Calculated properties

[TM] Ta2TiSi3C6 in P3m1: formation energy = -0.04 eV per atom
[MACE-MPA-0+D3(BJ) (machine-learned potential)] yellow HgI₂ in Cmc2₁, at 1 GPa (remark: without LO-TO splitting): maximum zone-center phonon frequency (no LO-TO splitting) = 171 cm^-1; vs expt.: HgI2 (red, P42/nmc) at ambient pressure: highest zone-centre phonon 144 cm⁻¹ (single crystal, B1g mode; some weaker modes not observed, Raman)
[HLE16] rhombohedral F₆IK in R3̄: mean high-frequency relative permittivity = 2.153, long-wavelength index of refraction (isotropic average) = 1.467, birefringence n∥ − n⊥ relative to the optic axis = 0.031
[GGA-PBEsol] MgLaZnIn in F-43m: lowest zone-centre optic mode frequency (negative when imaginary) = 97.01 cm^-1
[GGA-PBEsol] trigonal F₆RbRhSr in P312 (remark: without LO-TO splitting): maximum zone-center phonon frequency (no LO-TO splitting) = 516 cm^-1
[HSE] rhombohedral Ca₂Pt₃Si in R3̄m: volume per atom = 18.0 Å^3/atom
[PET-MAD-S 1.6 (machine-learned potential)] orthorhombic Mo₃V in Immm: bulk elastic modulus = 186 GPa
[GGA-PBEsol] Ti2ZnSn in I4/mmm: D(E) averaged from about 0.2 eV below to about 0.2 eV above EF = 0.753 states/eV per atom, mean magnitude of the group velocity on the Fermi surface = 3.331 10⁵ m/s, G_VRH = 66.10 GPa, Young's modulus E in the Hill approximation = 167.8 GPa, C11 = 173.6 GPa, C12 = 93.06 GPa
[HSE] cubic MoNbPtTi in F4̄3m: formation energy = -0.50 eV per atom
[r²SCAN] rhombohedral Mg₂Pb₂S₅Sn in R3m, uniaxial strain ε = -1.2% along [0001]: strain energy = 0.811 meV atom⁻¹, tension-positive uniaxial stress = -0.953 GPa
[PET-MAD-S 1.6 (machine-learned potential)] Zn3CdBi2P2N8 in P1: formation energy = -0.18 eV per atom
[LDA+U] ilmenite-type ZnTiO3 in R-3, +1.2% biaxial strain in the (0001) plane: strain energy = 3.851 meV atom⁻¹, average of the two in-plane principal stresses (tension taken as positive) = 5.053 GPa
[SevenNet-0 (machine-learned potential)] tetragonal AsLa₂Te in P4/mmm: C44 = 9.22 GPa, VRH Poisson's ratio = 0.335, isotropic aggregate VP = 3.644 km s⁻¹, transverse sound velocity vt of the polycrystalline aggregate = 1.816 km s⁻¹, elastic-constant Debye temperature TD = 191.7 K
[MACE-MPA-0 (machine-learned potential)] tetragonal GaNaO₄Sn in I4̄ (remark: without LO-TO splitting): maximum zone-center phonon frequency (no LO-TO splitting) = 698 cm^-1
[GGA-PBEsol] Ga2Al2N3P in P3m1: computed energy gap = 0.00 eV
[GGA-PBEsol] rhombohedral Pd₅Pt₃ in R3̄m: D(E) averaged from about 0.2 eV below to about 0.2 eV above EF = 2.005 states/eV per atom, G_VRH = 67.27 GPa, Young's modulus E in the Hill approximation = 184.4 GPa, C11 = 347.8 GPa, C12 = 194.2 GPa, C13 = 175.4 GPa
[MS2] rhombohedral PbS₂Zn in R3̄m (remark: doubtful: it includes the strain energy of another functional's geometry): formation energy = -0.46 eV per atom
[MACE-MPA-0 (machine-learned potential)] Cu2NiSiO4 in P2/m, +1.6% uniaxial strain along [001]: strain energy = 2.294 meV atom⁻¹, tension-positive uniaxial stress = 4.431 GPa
[OFR2] tetragonal TiZr₂ in I4/mmm: D(E) averaged from about 0.4 eV below to about 0.4 eV above EF = 1.718 states/eV per atom
[GGA-PBEsol] tetragonal Ag₂NbZr₃ in P4/mmm, keeping the Zr₃NbPd₂ lattice: mean nearest-neighbour distance = 2.878 Å, avg. NN distance at the Ag site (14 neighbors) = 3.089 Å
[AM05] tetragonal Cu₂Ge₂La in I4/mmm: D(E) averaged from about 0.2 eV below to about 0.2 eV above EF = 0.283 states/eV per atom
[GGA-PBEsol] GaBNP in P3m1, -2.4% biaxial strain in the (0001) plane: conduction-band effective mass = 0.24 m0
[HSE] WAs2 in C2/m: volume per atom = 16.7 Å^3/atom
[DD-PBE0] orthorhombic BeS₂Se₂Zn₃ in Cmm2, +0.5% (001) biaxial strain: computed energy gap = 3.37 eV